Formula & Space group & Case & Method & Remark & Result \\
\hline
gas-phase dissociative electron attachment e⁻ + Hf(MeCp)(NMe2)3 → Hf(NMe2)3 + MeCp⁻ & - & - & ωB97M-V//ωB97X-D3(BJ) & not checked against measurements & thermodynamic threshold energy at 0 K 2.82 eV \\
CH$_3$Br(a) → CH$_3$(a) + Br(a) on the Si-terminated (111) face of TiSi$_2$, Strukturbericht C54 & - & - & optB88-vdW//rev-vdW-DF2 & the same calculation in rev-vdW-DF2 missed its lab check & forward activation barrier from the adsorbed reactant 0.75 eV; transition-state level on the energy profile, with the gas-phase reactant as zero 0.32 eV \\
an isolated pair of neutral B and Ga atoms & - & lowest electronic state found, head-on collision, by centre-of-mass energy & scalar-relativistic ωB97M-V & not checked against measurements & apsis of the collision at 1 eV 1.540 Å; apsis of the collision at 3 eV 1.434 Å; apsis of the collision at 10 eV 1.237 Å; apsis of the collision at 30 eV 0.989 Å; apsis of the collision at 100 eV 0.719 Å; apsis of the collision at 300 eV 0.522 Å \\
InGaZnO$_4$ (amorphous, low density, 4.75 g/cm³) & - & O atom (bonded to 1 In and 2 Ga; 3.71 Å from the defect) at an O vacancy holding one H (charge -1; as H on metal; the missing O was bonded to 1 In, 1 Ga and 1 Zn; nearest metals In at 1.7 Å, Zn at 1.8 Å, Ga at 2.3 Å, In at 3.7 Å and In at 4.2 Å) & r2SCAN & not checked against measurements; a learned potential made the glass; metals trap two of the electrons, and in HSE06 such forms are almost never as stable as charge +1; without the cell's charged background, about 0.2 eV higher per unit of positive charge; with the core hole its sign may differ & initial-state contribution to the O 1s binding energy shift from the average over O atoms in the defect-free film -0.17 eV; defect-induced initial-state shift in the O 1s binding energy of the same atom -0.25 eV \\
rearranged form of fluorinated monoclinic HfO2(-111), with F, after replacing 1.5 O per nm² by 2 F each & - & removal of one surface atom as HfF4(g), 1.31 nm² cell & rev-vdW-DF2//r2SCAN+rVV10 & not checked against measurements; a rebuilt layer, which a real surface needn't reach; an upper bound & ΔE$_{removal}$ at the most favorable site found, with any ligands drawn from the surface 2.22 eV \\
reaction of aqueous OH⁻ with Si(SiH$_3$)$_3$-F (a cluster model of Si after halogen etching) that breaks the Si-F bond & - & 1 further explicit water, etchant at 1 mol/L, associative path & ωB97M-V/SMD//B3LYP-D4 & this method missed its lab check; with so few waters the separated reactants lie too high, so the etchant seems too reactive & reactant complex (RC) electronic energy relative to infinitely separated reactants -15.8 kJ mol⁻¹; E$_{el}$(adduct intermediate) − E$_{el}$(separated reactants) -97.7 kJ mol⁻¹; second-step (Si–F bond scission) transition-state electronic energy relative to the reactants at infinite separation -92.5 kJ mol⁻¹; electronic energy of the product complex relative to the isolated reactants -100.3 kJ mol⁻¹ \\
tetraberyllium boride (Be$_4$B) & P4/nmm, no. 129 & r2SCAN structure & LAK + Boltzmann transport with a constant mean free path & not checked against measurements & [ρ(B) − ρ(0)]/ρ(0) (orbital, B ⊥ J, mean of three axes, Bλ = 100 T nm) 0.24 %; [ρ(B) − ρ(0)]/ρ(0) (orbital, B ⊥ J, mean of three axes, Bλ = 1000 T nm) 12 %; orbital magnetoresistance with field parallel to current (average of three axes, B times mean free path = 100 T nm) 0.087 %; orbital magnetoresistance with field parallel to current (average of three axes, B times mean free path = 1000 T nm) 4.4 % \\
gas-phase dissociation PGMEA → CH3OCH2CHCH3 + OAc & - & parent molecule: 1-methoxy-2-propyl acetate & r2SCAN-D4//ωB97X-D3(BJ) & not checked against measurements & D_0 3.27 eV \\
isolated Cu adatom at an Ta-alloyed close-packed step edge on Cu(100) (Ta in alternate edge sites) & - & - & PBEsol & the same calculation in r2SCAN+rVV10 missed its lab check on metal adatoms; the added element's arrangement is assumed & E$_{ads}$ at the step foot (vs. free atom, negative = bound) -3.908 eV \\
atomic N adsorbed on bare θ-TaN(0001), ending in Ta & - & coverage 1.12 per nm² & r2SCAN+rVV10 & the surface is metastable, as it has a lower form & E$_{def}$,surf 0.10 eV; interaction energy of the deformed adsorbate and surface -7.89 eV; non-local dispersion part of the adsorption energy -0.11 eV; ΔZPVE upon adsorption 0.09 eV; largest harmonic wavenumber of the adsorbed species 616 cm-1 \\
the gas-phase dissociation TiCl3(NEt2)⁺ → TiCl3 + NEt2⁺ (rearranged) & - & - & ωB97M-V//ωB97X-D3(BJ) & not checked against measurements; the ion is at best metastable & reaction energy for dissociation at 0 K -0.56 eV \\
isolated neutral P–Zr diatomic system & - & lowest electronic state found, head-on collision, by centre-of-mass energy & scalar-relativistic LDA & not checked against measurements & apsis of the collision at 1 eV 1.660 Å; apsis of the collision at 3 eV 1.609 Å; apsis of the collision at 10 eV 1.479 Å; apsis of the collision at 30 eV 1.279 Å; apsis of the collision at 100 eV 1.021 Å; apsis of the collision at 300 eV 0.767 Å \\
lithium niobate (LiNbO$_3$) & R3c, no. 161 & LiNbO3-type structure, in tension along [10-10], other stresses relaxed & r2SCAN & this method missed its lab check; the functionals may not fail in the same way & tensile σ$_{ideal}$ (first true-stress peak) 9.91 GPa; theoretical strength as a fraction of the modulus of elasticity E 0.056 \\
amorphous In-Ga-Zn oxide (In:Ga:Zn = 3:1:1) & - & H atom (neighbours Zn at 1.82 Å (which has 3 O), Zn at 1.98 Å (4 O); nearest O at 2.49 and 2.70 Å) with the most spin in its sphere at an O vacancy holding two H (charge +1; as two H on metals; the missing O was bonded to 1 In and 3 Zn; nearest metals Zn at 2.0 Å, Zn at 2.1 Å, In at 2.2 Å, Zn at 2.8 Å and Zn at 3.3 Å) & HSE06 on r2SCAN geometries & a learned potential made the glass; the structure isn't a minimum in HSE06; this form is never the stable one in HSE06 & atomic s spin population ρ$_s$ in the PAW sphere 0.205 electrons \\
O-MoCl$_4$*-bearing amorphous TiO$_2$ surface with 4.1 OH per nm², made by O-H* + MoCl$_5$ → O-MoCl$_4$* + HCl & - & reaction MoCl4* + H2 → MoHCl3* + HCl, 1.46 nm² cell & HSE06-D3(BJ)//r2SCAN+rVV10 & not checked against measurements; one patch of a glass that a learned potential made & transition-state energy relative to the adsorbed state 1.07 eV; ΔE‡ relative to the separated reactants 0.95 eV; ΔE$_r$ for forming the adsorbed products from the non-interacting reactants 0.83 eV; reaction energy between isolated reactants and isolated products 1.38 eV; reaction energy between isolated reactants and isolated products, surface annealed 0.82 eV; desorption energy E$_{des}$ of the gas-phase product 0.56 eV \\
monoclinic (P21/c) Hf0.5Zr0.5O2 with Gd on 6.25% of the cation sites and compensating vacancies on 1.56% of the O sites & - & clamped to the polar phase's (111) plane at +2% biaxial strain, in its own lowest orientation, one quasi-random Hf15Zr15Gd2O63 cell & PBEsol & not checked against measurements & pseudocubic short-axis length 4.979 Å; intermediate edge length of the pseudocubic cell 5.135 Å; maximum pseudocubic lattice parameter 5.326 Å \\
wurtzite gallium nitride & P6$_3$mc, no. 186 & defect pair of F in an interstitial position and As substituting for N, charge -1 & r2SCAN & - & Bader effective charge of an individual Ga atom at a distance of 0.2 Å from the defect center 1.52 e; Bader effective charge of an individual N atom at a distance of 2.0 Å from the defect center -1.59 e; avg. Bader charge (2 N sites, 2.1 Å from defect center) -1.62 e; Bader effective charge of an individual Ga atom at a distance of 3.1 Å from the defect center 1.61 e; avg. Bader charge (2 Ga sites, 3.2 Å from defect center) 1.68 e; avg. Bader charge (3 Ga sites, 3.5 Å from defect center) 1.41 e \\
uncovered W(100) substrate & - & one impact of a neutral 15 eV He atom, incident along the normal, on a line that passes 0.46 Å from W at the top and 1.80 Å from W 1.5 Å below the top, slab at 0 K & r2SCAN molecular dynamics & one trajectory, not a mean & total kinetic energy of the atoms remaining at the end of the 93 fs trajectory 0.32 eV; net potential energy gained by the end of the 93 fs simulation 0.57 eV; energy transferred to the surrounding solid, modelled by damping, over the full 93 fs trajectory 0.01 eV \\
CuAu-I ordered In$_{0.5}$Ga$_{0.5}$As & P$\bar{4}$m2, no. 115 & defect pair of H in an interstitial position and an As vacancy defect, In and Ga in alternate (001) planes (the real alloy is mostly random), charge 0, Cs symmetry, local vibrational mode: the 2nd highest of 3, a bend or wag of H across its bond to Ga & r2SCAN & the structure may be metastable in r2SCAN; less sure, as it changed much in a smaller cell & H→D isotope shift of the defect's harmonic vibrational frequency -143.9 cm-1; harmonic isotopic frequency ratio ω_H/ω$_D$ (D substituted for the H atom of the defect) 1.390 \\
α-cristobalite SiO$_2$(101) with a single-silanol density of 4.9 nm⁻² & - & band of the Hf-O stretch of OH bonded to Hf (mixed with the bend of OH bonded to Hf; the 2nd highest in wavenumber of 3 such; one mode per cell) at the reacting site before the step Hf-O-H* + ZrCl4 → Hf-O-ZrCl3* + HCl (earlier: HfCl4 binds at O-H and loses Cl as HCl, then H2O replaces the grafted group's Cl with OH, releasing HCl (three times)), 1.6 nm² cell & r2SCAN+rVV10 & less sure, as it couples to atoms that were held & relative contribution of the named vibration to the band 41 % \\
pristine (0001) facet of α-phase Al$_2$O$_3$ & - & surface Al atom (bonded to 3 O, and to Cl of the adsorbate; 0.4 Å above the adsorbate-free surface's top heavy atom; one of 3 alike) beside intact adsorbed ZrCl4, coverage 0.73 per nm² & PBEsol ΔSCF on r2SCAN+rVV10 geometries & its lab check passed, but had no case like this & XPS chemical shift of Al 2p3/2 from the substrate component 0.45 eV \\
solid Ga(C4H11N)(Me)Cl2 (C4H11N has SMILES CC(C)(C)N) & - & molecular crystal, space group P212121, 4 formula units per primitive cell, hypothetical packing copied from the Al analogue & PBE0-D4//rev-vdW-DF2 & the same calculation in rev-vdW-DF2 missed its lab check on differences between like compounds & energy of sublimation in the static-lattice approximation 114.4 kJ mol⁻¹; molar enthalpy of sublimation at T = 298 K 109.0 kJ mol⁻¹; D4 vdW part of the vibrationless sublimation energy 82.5 kJ mol⁻¹ \\
w-AlN:Sc with Sc at 41.7% of cation sites & - & (0001) film at +1% biaxial strain, one quasi-random Al28Sc20N48 cell, single domain & LDA & not checked against measurements; functionals disagree widely & effective piezoelectric coefficient d$_{33}$,f of a clamped film along the film normal 36.54 pm/V \\
InGaZnO$_4$ in the R3m structure with 25% Ta occupancy of the Ga positions (dopant density 3.1×10²¹ cm⁻³) & - & crystal with Ga and Zn in separate layers, periodic array of neutral dopants, at the undoped r2SCAN lattice, no spin-orbit coupling & TASK on r2SCAN geometries & not checked against measurements & mean energy of the second-lowest majority-spin Ta d level in the conduction band (above the valence band edge) 5.61 eV; bottom of the second-lowest majority-spin Ta d level in the conduction band (above the valence band edge) 5.18 eV; top of the second-lowest majority-spin Ta d level in the conduction band (above the valence band edge) 5.96 eV; filling of the second-lowest majority-spin Ta d level in the conduction band 0.0 %; share on Ta of the second-lowest majority-spin Ta d level in the conduction band 57 % \\
amorphous WO3 with 4.1 OH per nm² (a model of tungsten's native oxide), carrying the product of O-H* + Ru(EtCp)2 → O-Ru(EtCp)* + EtCpH & - & reaction Ru(EtCp)* + H2 → RuH(EtCp)* + H* (with that H on an atom that held the fragment), 1.46 nm² cell, gas at 10 Pa & transition-state theory on rev-vdW-DF2//r2SCAN+rVV10 & not checked against measurements; may be too low, as electrons probably enter the slab's coarsely sampled conduction band; one patch of a glass that a learned potential made; the product can fall back, so it assumes a further step that takes 1 s & lg(r$_{net}$ / s⁻¹) per site, competing pathways excluded, T = 150 °C -16.5; lg(r$_{net}$ / s⁻¹) per site, competing pathways excluded, T = 250 °C -15.3; lg(r$_{net}$ / s⁻¹) per site, competing pathways excluded, T = 350 °C -14.6; lg(r$_{net}$ / s⁻¹) per site, competing pathways excluded, T = 450 °C -14.0 \\
vapor-phase conversion of RhCl(CO) into RhHClI(CO) via HI oxidative addition & - & - & ωB97X-D3(BJ) & - & Hirshfeld (stockholder) charge of rhodium in the product 0.39 e \\
dissociative electron attachment to gas-phase IrH$_2$F yielding IrHF⁻ + H & - & - & ωB97M-V//ωB97X-D3(BJ) & not checked against measurements & thermodynamic threshold energy at 0 K 0.52 eV \\
step in which adsorbed AlH(CH$_3$)$_2$Cl and adsorbed Ti(CH$_3$)Cl$_2$ react to give adsorbed Ti(CH$_3$)$_2$Cl$_2$ and adsorbed AlH(CH$_3$)Cl on Al-terminated Al$_3$Ti(110) & - & - & RPBE//rev-vdW-DF2 & - & activation barrier from reactants adsorbed at infinite separation 0.74 eV \\
an isolated pair of neutral Mg and Lu atoms & - & lowest electronic state found & scalar-relativistic r2SCAN & - & ΔE from the lowest to the next-lowest electronic configuration found at R = 1.3 Å 0.14 eV; ΔE from the lowest to the next-lowest electronic configuration found at R = 1.4 Å 0.16 eV; ΔE from the lowest to the next-lowest electronic configuration found at R = 1.5 Å 0.36 eV; ΔE from the lowest to the next-lowest electronic configuration found at R = 1.6 Å 0.40 eV; ΔE from the lowest to the next-lowest electronic configuration found at R = 1.8 Å 0.59 eV; ΔE from the lowest to the next-lowest electronic configuration found at R = 2 Å 0.90 eV \\
oxygen interstitial (O_i) in a-In-Ga-Zn-O with In:Ga:Zn = 1:4:1 & - & at a site where it rests at charge 0 as a peroxide ion, with O bonded to Ga at 1.89 Å, In at 2.11 Å, and O bonded to Ga at 1.94 Å, Zn at 2.10 Å & HSE06 & a learned potential made the glass; not checked against measurements, and a related check on crystals missed; one site in one model & (0/2−) level relative to the valence band maximum 1.67 eV \\
gaseous SnMe3(SiCl3) & - & name: trimethyl(trichlorosilyl)tin & ωB97X-D3(BJ) & - & Hirshfeld partial charge on tin 0.41 e; Hirshfeld charge on each CH3 ligand -0.09 e; Hirshfeld charge on the trichlorosilyl ligand -0.13 e \\
Ta$_2$O$_5$ in the amorphous state & - & reaction Ta-O + HF → Ta-F + H-O of one molecule with one Ta-O bond, at one 2.06 Å bond picked for a low transition state, with the attacked Ta bonded to 5 O, and the leaving O to 2 Ta at an angle of 139° to the bond & r2SCAN+rVV10 & a learned potential made the glass; the attacked bond doesn't fully break & zero-point energy (ZPE) contribution to the transition state energy, referenced to the isolated molecule and the empty glass 0.05 eV \\